[PET-OMat-S (machine-learned potential)] rhombohedral NiCoO2 (R-3m, rhombohedral), (11-20)-oriented surface, t_film = 4.2 Å: surface energy = 0.94 J/m2